DFT results

Compound  Space group  System  Method  Result
Li2Be2CTe  P4mm, tetragonal  at p = 10 GPa  PBEsol+D3  density of states within about 0.2 eV of the Fermi level 0.149 states/eV per atom
Co3Fe  Pm-3m, cubic  -  revPBE  density of states within about 0.2 eV of the Fermi level 1.015 states/eV per atom; mean Fermi velocity 3.432 10⁵ m/s; spin polarisation near the Fermi level -68.14 %; largest spin moment on one atom 2.663 μB
Ta3V  P2/m, monoclinic  ε_biax = +1.6% in the (001) plane, all other strains zero  PBEsol  density of states within about 0.2 eV of the Fermi level 1.508 states/eV per atom; energy relative to the unstrained cell 11.50 meV/atom; mean in-plane stress, positive in tension 6.585 GPa
ZrMoCo6  Pmm2, orthorhombic  -  WC  density of states within about 0.2 eV of the Fermi level 1.177 states/eV per atom; spin polarisation near the Fermi level -38.55 %; largest spin moment on one atom 0.737 μB